First-principles data

[PBEsol] low cristobalite (silicon(IV) oxide): ΔE relative to C2/c = -0.82 meV atom⁻¹